DFT results

crystal, symmetry, method, remark, E_f [eV per atom], observed
Na₆NI₃, "Fm3̄m, No. 225", optB88-vdW, doubtful: it includes the strain energy of another functional's geometry, -0.91, -
ScAuP, "P6̄2m, No. 189", PET-OMat-S (machine-learned potential), -, -0.79, -
Ba2CuTeSe6, I4/m, PET-OMat-S (machine-learned potential), -, -0.82, -
Li₂GeMoO₆, "R3̄, No. 148", PBEsol, -, -2.01, -
Ga₃Te₄, "Fd3̄m, No. 227", r²SCAN, -, -0.22, -
SnZrGe₂Se₈, "Pmm2, No. 25", PBE+D3(BJ), -, -0.36, -
MgZn₂O₃, "Cm, No. 8", MACE-MPA-0 (machine-learned potential), -, -1.97, -
CdMgS2, Cm, PBEsol, -, -1.02, -
zinc oxide (ZnO), "P4/nmm, No. 129", LDA, doubtful: it relaxed to a cell whose proportions differ from the given one's by over 8%, -1.27, "ZnO (P63mc): formation enthalpy = -350.46 kJ/mol (single crystal, 298.15 K, calorimetry)"
WMo₃O₁₂, "Pm, No. 6", PBEsol, doubtful: it includes the strain energy of another functional's geometry, -1.97, -
TaSnS₄, "P3̄m1, No. 164", LDA, doubtful: it includes the strain energy of another functional's geometry, -0.80, -
Co₂PI, "P6̄m2, No. 187", revPBE, -, 0.15, -
Bi₇AsSe₄, "P3m1, No. 156", SevenNet-0 (machine-learned potential), doubtful: it includes the strain energy of another functional's geometry, -0.15, -
AgPb₂Sn₂, "Ccc2, No. 37", r²SCAN, -, 0.10, -
Hg3SSeTe, P3m1, PBE, -, -0.18, -
Ni₄Al₃In, "Im3̄m, No. 229", PBEsol, -, -0.48, -